First-principles data

transition-state theory on HSE06-D3(BJ)//r2SCAN+rVV10 run on H-covered Si(001)-2×1, strained by −3.0% in its plane, reaction SiH4(g) + H* → SiH3* + H2(g) (exchange with a surface group; the molecule's Si atom gives one of its own H atoms to the leaving group, and takes the surface's) at a surface Si atom, 2.22 nm² cell (remark: not checked against measurements) finished: log10 of the number of barrier crossings per second per free site from the gas at 1 Torr, 400 °C = -10.8, log10 of the number of barrier crossings per second per free site from the gas at 1 Torr, 600 °C = -6.9, log10 of the number of barrier crossings per second per free site from the gas at 1 Torr, 800 °C = -4.5, log10 of the number of barrier crossings per second per free site from the gas at 1 Torr, 1000 °C = -2.7, log10 k (s⁻¹) for barrier crossing from the adsorbed state, 400 °C = -3.6
transition-state theory on HSE06-D3(BJ)//r2SCAN+rVV10 run on α-cristobalite SiO2(101) with 4.9 single silanols per nm², reaction O-BCl2* + H → O-BCl* + HCl (ligand's removal by a hydrogen atom; following O-H* + BCl3 → O-BCl2* + HCl; the grafted B is bonded to one O of the surface), 1.63 nm² cell (remark: not checked against measurements) finished: log10 of the number of barrier crossings per second per free site from the gas at 1 Torr, 100 °C = -7.6, log10 of the number of barrier crossings per second per free site from the gas at 1 Torr, 200 °C = -4.9, log10 of the number of barrier crossings per second per free site from the gas at 1 Torr, 300 °C = -3.1, log10 of the number of barrier crossings per second per free site from the gas at 1 Torr, 400 °C = -1.8
transition-state theory on RPBE//r2SCAN+rVV10 run on (001)-(2×1) surface of Si0.5Ge0.5, hydrogen-terminated away from the reaction site, reaction SiH2Cl2(g) → SiH2Cl* + Cl* (dissociative adsorption) at the two atoms of one dimer (bare Si and bare Si), 2.46 nm² cell (remark: r2SCAN+rVV10 missed its lab check on barriers; one random arrangement of the alloy) finished: log10 of the number of barrier crossings per second per free site from the gas at 1 Torr, 400 °C = -1.2, log10 of the number of barrier crossings per second per free site from the gas at 1 Torr, 600 °C = -0.6, log10 of the number of barrier crossings per second per free site from the gas at 1 Torr, 800 °C = -0.2, log10 of the number of barrier crossings per second per free site from the gas at 1 Torr, 1000 °C = 0.2